tungstenite (WS2) in P63/mmc, point defect Ba_W by DD-RSH-CAM -> minimum Ba–S interatomic distance in charge state 0 2.64 Å, Ba off-site displacement, q = 0 0.76 Å, minimum Ba–S interatomic distance in charge state -1 2.66 Å, Ba off-site displacement, q = -1 0.59 Å, minimum Ba–S interatomic distance in charge state -2 2.75 Å, Ba off-site displacement, q = -2 0.02 Å
molybdenite (MoS2) in P63/mmc, point defect Ba_Mo by HSE06 -> minimum Ba–S interatomic distance in charge state 0 2.66 Å, Ba off-site displacement, q = 0 0.87 Å, minimum Ba–S interatomic distance in charge state -1 2.68 Å, Ba off-site displacement, q = -1 0.68 Å, minimum Ba–S interatomic distance in charge state -2 2.76 Å, Ba off-site displacement, q = -2 0.06 Å